According to transition-state theory on rev-vdW-DF2//r2SCAN+rVV10, the reaction OctPO3H2* → OctPO3H2 at a full inhibitor layer of octylphosphonic acid (bound by OctPO3H2 + OH* → PC8H17O3* + H* + H2O; 5.0 per nm²) on amorphous HfO2 with 6.7 OH/nm² (1.19 nm² of surface per supercell) (remark: r2SCAN+rVV10 missed its lab check on layers' densities and losses; from a constrained structure, not a true saddle; one patch of a glass that a learned potential made; with estimated vibrations) has an Arrhenius activation energy of the forward reaction at 250 °C of 0.34 eV and a log10 of the forward rate constant in s⁻¹ at 250 °C of 10.2.